Calculated properties

tetragonal Ag2MgTiS4 (I-4) (at 300 K) was studied in r2SCAN, where its cutoff frequency for 50% of the phonon heat transport in 100 nm grains equals 30 cm^-1 and its cutoff frequency for 90% of the phonon heat transport in 100 nm grains equals 127 cm^-1.

Within r2SCAN, orthorhombic CdBe2Se3 (Fdd2) (at 600 K) is found to have a cutoff frequency for 50% of the phonon heat transport in 100 nm grains of 43 cm^-1 and a cutoff frequency for 90% of the phonon heat transport in 100 nm grains of 152 cm^-1.

orthorhombic Ag2AlF5 (Immm) (at 300 K) was studied in r2SCAN, where its cutoff frequency for 50% of the phonon heat transport in 100 nm grains equals 83 cm^-1 and its cutoff frequency for 90% of the phonon heat transport in 100 nm grains equals 470 cm^-1.

tetragonal CrTiSbO6 (P42nm) (at 300 K) was studied in r²SCAN+U, where its cutoff frequency for 50% of the phonon heat transport in 100 nm grains equals 126 cm^-1 and its cutoff frequency for 90% of the phonon heat transport in 100 nm grains equals 312 cm^-1.

rhombohedral CuInF6 (R-3) (at 300 K) was studied in r2SCAN, where its cutoff frequency for 50% of the phonon heat transport in 100 nm grains equals 64 cm^-1 and its cutoff frequency for 90% of the phonon heat transport in 100 nm grains equals 168 cm^-1.

orthorhombic Mg2CdS3 (Fdd2) (at 300 K) was studied in r2SCAN, where its cutoff frequency for 50% of the phonon heat transport in 100 nm grains equals 47 cm^-1 and its cutoff frequency for 90% of the phonon heat transport in 100 nm grains equals 163 cm^-1.

cubic GaSi23 (Pm-3n) (at 600 K) was studied in r2SCAN, where its cutoff frequency for 50% of the phonon heat transport in 100 nm grains equals 117 cm^-1 and its cutoff frequency for 90% of the phonon heat transport in 100 nm grains equals 252 cm^-1.

Within r2SCAN, tetragonal BaY2PtO5 (P4/mbm) (at 300 K) is found to have a cutoff frequency for 50% of the phonon heat transport in 100 nm grains of 92 cm^-1 and a cutoff frequency for 90% of the phonon heat transport in 100 nm grains of 370 cm^-1.

Within r2SCAN, cubic AuAlCr4S8 (F-43m) (at 600 K) is found to have a cutoff frequency for 50% of the phonon heat transport in 100 nm grains of 108 cm^-1 and a cutoff frequency for 90% of the phonon heat transport in 100 nm grains of 228 cm^-1.

tetragonal SrSe2 (I4/mcm) (at 600 K) was studied in r²SCAN+rVV10, where its cutoff frequency for 50% of the phonon heat transport in 100 nm grains equals 65 cm^-1 and its cutoff frequency for 90% of the phonon heat transport in 100 nm grains equals 120 cm^-1.

tetragonal PrTeCl (P4/nmm) (at 300 K) was studied in r²SCAN+rVV10, where its cutoff frequency for 50% of the phonon heat transport in 100 nm grains equals 79 cm^-1 and its cutoff frequency for 90% of the phonon heat transport in 100 nm grains equals 193 cm^-1.

trigonal K2PtC2 (P-3m1) (at 600 K) was studied in r2SCAN, where its cutoff frequency for 50% of the phonon heat transport in 100 nm grains equals 68 cm^-1 and its cutoff frequency for 90% of the phonon heat transport in 100 nm grains equals 457 cm^-1.

Within r2SCAN, rhombohedral Cu2Cr3SnS8 (R-3m) (at 600 K) is found to have a cutoff frequency for 50% of the phonon heat transport in 100 nm grains of 61 cm^-1 and a cutoff frequency for 90% of the phonon heat transport in 100 nm grains of 151 cm^-1.

Within r2SCAN, half-Heusler TiPtGe (at 300 K) is found to have a cutoff frequency for 50% of the phonon heat transport in 100 nm grains of 85 cm^-1 and a cutoff frequency for 90% of the phonon heat transport in 100 nm grains of 143 cm^-1.

Within r2SCAN, monoclinic Sr2GaTaO6 (C2/m) (at 300 K) is found to have a cutoff frequency for 50% of the phonon heat transport in 100 nm grains of 144 cm^-1 and a cutoff frequency for 90% of the phonon heat transport in 100 nm grains of 354 cm^-1.

NaAg3HfSe4 (P-43m) (at 300 K) was studied in r²SCAN+rVV10, where its cutoff frequency for 50% of the phonon heat transport in 100 nm grains equals 21 cm^-1 and its cutoff frequency for 90% of the phonon heat transport in 100 nm grains equals 79 cm^-1.

rhombohedral CdS (R3m) (at 300 K) was studied in r²SCAN+rVV10, where its cutoff frequency for 50% of the phonon heat transport in 100 nm grains equals 50 cm^-1 and its cutoff frequency for 90% of the phonon heat transport in 100 nm grains equals 114 cm^-1.

delafossite AgRhO2 (R-3m) (at 600 K) was studied in r2SCAN, where its cutoff frequency for 50% of the phonon heat transport in 100 nm grains equals 154 cm^-1 and its cutoff frequency for 90% of the phonon heat transport in 100 nm grains equals 271 cm^-1.

Within r2SCAN, tetragonal Sr3Ge2O7 (I4/mmm) (at 600 K) is found to have a cutoff frequency for 50% of the phonon heat transport in 100 nm grains of 100 cm^-1 and a cutoff frequency for 90% of the phonon heat transport in 100 nm grains of 380 cm^-1.

Within r2SCAN, Bi2CuIrO8 (Cmmm) (at 600 K) is found to have a cutoff frequency for 50% of the phonon heat transport in 100 nm grains of 67 cm^-1 and a cutoff frequency for 90% of the phonon heat transport in 100 nm grains of 185 cm^-1.

rhombohedral Ba2Mg(BO3)2 (R-3m) (at 600 K) was studied in r2SCAN, where its cutoff frequency for 50% of the phonon heat transport in 100 nm grains equals 92 cm^-1 and its cutoff frequency for 90% of the phonon heat transport in 100 nm grains equals 305 cm^-1.

monoclinic ordered Hf0.5Ti0.5S3 (Pm) (at 300 K) was studied in r²SCAN+rVV10, where its cutoff frequency for 50% of the phonon heat transport in 100 nm grains equals 75 cm^-1 and its cutoff frequency for 90% of the phonon heat transport in 100 nm grains equals 167 cm^-1.

NaHSeO4 (P21/c) (at 300 K) was studied in r2SCAN, where its cutoff frequency for 50% of the phonon heat transport in 100 nm grains equals 45 cm^-1 and its cutoff frequency for 90% of the phonon heat transport in 100 nm grains equals 129 cm^-1.

CuPtPS2 (Cmc21) (at 600 K) was studied in r2SCAN, where its cutoff frequency for 50% of the phonon heat transport in 100 nm grains equals 70 cm^-1 and its cutoff frequency for 90% of the phonon heat transport in 100 nm grains equals 137 cm^-1.

Ga5O7(OH) (P63mc) (at 300 K) was studied in r2SCAN, where its cutoff frequency for 50% of the phonon heat transport in 100 nm grains equals 85 cm^-1 and its cutoff frequency for 90% of the phonon heat transport in 100 nm grains equals 213 cm^-1.

triclinic MgGe2O5 (P-1) (at 300 K) was studied in r2SCAN, where its cutoff frequency for 50% of the phonon heat transport in 100 nm grains equals 106 cm^-1 and its cutoff frequency for 90% of the phonon heat transport in 100 nm grains equals 301 cm^-1.

orthorhombic Cs2AgNbSe4 (Fddd) (at 300 K) was studied in r²SCAN+rVV10, where its cutoff frequency for 50% of the phonon heat transport in 100 nm grains equals 24 cm^-1 and its cutoff frequency for 90% of the phonon heat transport in 100 nm grains equals 89 cm^-1.

Within r2SCAN, Na5Co2S4Br (I4mm) (at 300 K) is found to have a cutoff frequency for 50% of the phonon heat transport in 100 nm grains of 55 cm^-1 and a cutoff frequency for 90% of the phonon heat transport in 100 nm grains of 154 cm^-1.

Within r²SCAN+U+rVV10, scacchite (MnCl2) (at 300 K) is found to have a cutoff frequency for 50% of the phonon heat transport in 100 nm grains of 69 cm^-1 and a cutoff frequency for 90% of the phonon heat transport in 100 nm grains of 157 cm^-1.

Within r2SCAN, Zn3Al2SeS5 (R3) (at 300 K) is found to have a cutoff frequency for 50% of the phonon heat transport in 100 nm grains of 57 cm^-1 and a cutoff frequency for 90% of the phonon heat transport in 100 nm grains of 127 cm^-1.

monoclinic CaPO3 (P21/c) (at 300 K) was studied in r2SCAN, where its cutoff frequency for 50% of the phonon heat transport in 100 nm grains equals 66 cm^-1 and its cutoff frequency for 90% of the phonon heat transport in 100 nm grains equals 165 cm^-1.

trigonal Li2CeP2 (P-3m1) (at 600 K) was studied in r2SCAN, where its cutoff frequency for 50% of the phonon heat transport in 100 nm grains equals 82 cm^-1 and its cutoff frequency for 90% of the phonon heat transport in 100 nm grains equals 211 cm^-1.